Computed values

According to HSE, a complex of a F atom occupying an O lattice site and a F atom occupying an O lattice site in B1 MgO (charge +1, spin 1/2, about D2h symmetry, nucleus: Mg with 5 O at 2.04 to 2.10 Å and 1 F at 2.19 Å, 3.09 Å from the atom with the most spin, mean of 4 alike) (remark: this charge is never the stable one; the isotropic part lacks core polarization) has a ²⁵Mg principal hyperfine coupling constant of smallest magnitude of -10.1 MHz, an intermediate-magnitude principal value of the ²⁵Mg hyperfine tensor of -10.1 MHz and a largest-magnitude principal value of the ²⁵Mg hyperfine tensor of -11.2 MHz.
At the HSE level, a complex of a Mg atom occupying a Si lattice site and a B atom occupying a Si lattice site in 4H-SiC (4H polytype, charge -1, spin 1, on the quasi-cubic site of Si and the quasi-cubic site of Si, about C1 symmetry, nucleus: Mg with 4 C at 2.08 to 2.16 Å, part of the defect, 2.16 Å from the atom with the most spin) (remark: the ground state is unsure; the isotropic part lacks core polarization) shows a ²⁵Mg principal hyperfine coupling constant of smallest magnitude of 0.56 MHz, an intermediate-magnitude principal value of the ²⁵Mg hyperfine tensor of 1.49 MHz and a largest-magnitude principal value of the ²⁵Mg hyperfine tensor of 6.35 MHz.
According to HSE, a complex of a Zn atom occupying an Al lattice site and a Mg atom occupying an Al lattice site in w-AlN (charge -1, spin 1/2, about Cs symmetry, nucleus: Mg with 4 N at 2.00 to 2.07 Å, part of the defect, 2.05 Å from the atom with the most spin) (remark: the isotropic part lacks core polarization) has a ²⁵Mg principal hyperfine coupling constant of smallest magnitude of 1.85 MHz, an intermediate-magnitude principal value of the ²⁵Mg hyperfine tensor of 4.65 MHz and a largest-magnitude principal value of the ²⁵Mg hyperfine tensor of 4.76 MHz.
At the HSE level, Mg on Zn's site next to W on In's site in InGaZnO4 (space group P2/m) (Ga and Zn ordered in rows, charge +2, spin 1/2, on the In site with 6 O at a mean 2.19 Å, about C1 symmetry, nucleus: Mg with 5 O at 1.95 to 2.18 Å, part of the defect, 3.6 Å from the atom with the most spin) (remark: sensitive to the k-mesh; the isotropic part lacks core polarization) shows a ²⁵Mg principal hyperfine coupling constant of smallest magnitude of -0.06 MHz, an intermediate-magnitude principal value of the ²⁵Mg hyperfine tensor of -0.07 MHz and a largest-magnitude principal value of the ²⁵Mg hyperfine tensor of -0.34 MHz.